First-principles data

Calculations on Mo(C6H6)2 adsorbed on a full inhibitor layer of (dimethylamino)trimethylsilane (bound by SiMe3(NMe2) → SiC5H14N* + ½ H2; 2.0 per nm²) on bare Mo(110) surface (lateral cell area: 1.54 nm²) with transition-state theory on optB88-vdW//r²SCAN+rVV10 (remark: not checked against measurements; a structure isn't fully relaxed; with estimated vibrations) yield an Arrhenius activation energy of molecular desorption at 250 °C of 0.65 eV, a log10(k_des/s⁻¹) for molecular desorption at 150 °C of 8.6, a log10(k_des/s⁻¹) for molecular desorption at 250 °C of 10.1 and a log10(k_des/s⁻¹) for molecular desorption at 350 °C of 11.1.

With HSE06-D3//r²SCAN+rVV10, we obtain for the CO2/Si(100) adsorption system, bare p(2×2) substrate with buckled dimers (molecularly adsorbed at 0.85 per nm²) (remark: the same calculation in r2SCAN+rVV10 missed its lab check) an adsorption energy E_ads (negative = exothermic) of -1.10 eV.

Calculations on Cu self-diffusion along the Σ13 (510)[001] symmetric tilt grain boundary in fcc Cu with DFT (PBEsol) (remark: the same calculation in r2SCAN missed its lab check) yield a v_Cu migration energy, [001] direction of 0.34 eV, a v_Cu migration energy, [1-50] direction of 1.26 eV and an energy barrier for migration of copper self-interstitials parallel to [001] of 0.20 eV.

With transition-state theory on optB88-vdW//r²SCAN+rVV10, we obtain for the reaction [C2H3O2]* + Mo(C6H6)2 → [C2H3O2]Mo(C6H6)* + C6H6 at a full inhibitor layer of acetic acid (bound by AcOH + NH2* → C2H3O2* + NH3; 4.3 per nm²), less one molecule per cell, on a-Si3N4 surface bearing 4.3 NH2 groups and 4.3 NH groups per nm² (1.16 nm² surface unit cell, gas-phase pressure of 10 Pa) (remark: not checked against measurements; from a constrained structure, not a true saddle; its edge-sharing tetrahedra may be unusually reactive; one patch of a glass that a learned potential made; the slab has a lower form; the true top may be higher; with estimated vibrations) a kB T² d ln k/dT for the reaction from the adsorbed state at 250 °C of 0.71 eV and a log k (base 10, k in s⁻¹) for the surface reaction from the adsorbed state at 250 °C of 5.4.

Calculations on a polar o-phase (Pca21) Hf0.5Zr0.5O2 (100) film with 6 layers of metal ions and vacuum on both sides (polar axis along c, alternating Hf and Zr planes, 3 H2O adsorbed per 26 Å² surface cell on each side) with r²SCAN+rVV10 (remark: not checked against measurements) yield a mean d(M–O_3c) at the P⁻ surface of 2.13 angstrom, a mean QTAIM charge of O coordinated by 3 cations at the negative-polarization surface of -1.33 e, a mean M–(μ_1-OH) distance on the P− side of 2.12 angstrom, a mean Bader charge of OH ligands bound to 1 cation on the face at the negative end of the polarization of -0.68 e, a mean bond length ⟨d⟩ between OH and its 2 cation neighbours on the face with negative bound charge of 2.15 angstrom and a mean Bader charge on OH bonded to 2 cations at the negative polar face of -0.67 e.

Calculations on an O atom (neighbours In at 2.11 Å (which has 6 O), In at 2.16 Å (5 O), In at 2.17 Å (6 O), In at 2.37 Å (6 O)) in a-InGaZnO4 (low density, 5.24 g/cc) (undefected host, quenched structure no. 8) with DFT (r2SCAN) (remark: not checked against measurements; a learned potential made the glass) yield an initial-state ΔBE(O 1s) vs. the O mean in the defect-free film of 0.02 eV.

With DFT (PBEsol), we obtain for anatase TiO2 co-doped with 2 In and 1 W on Ti sites per 8 formula units (most stable configuration found, fully relaxed cell, P1 symmetry, ideal anatase axes with a ≤ b) (remark: not checked against measurements; includes local shifts around the defects) a mean Ti polar displacement ⟨ua⟩ of 0.033 angstrom, an average b-axis polar displacement of titanium atoms of 0.030 angstrom and a mean Ti polar displacement along the c axis of 0.016 angstrom.

Calculations on the reaction AlMe2(OiPr) → AlC4H10O* + CH3* (AlMe2(OiPr) = isopropoxodimethylaluminium) at a full inhibitor layer of (dimethylamino)trimethylsilane (bound by SiMe3(NMe2) → SiC5H14N* + ½ H2; 2.0 per nm²), less one molecule per cell, on bare W(110) surface (lateral cell area: 1.48 nm²) with r²SCAN+rVV10 (remark: not checked against measurements; from a constrained structure, not a true saddle) yield a transition-state energy relative to the separated reactants of -2.90 eV and a change in transition-state energy due to the inhibitor (inhibited − uninhibited, most favorable site on each) of 0.08 eV.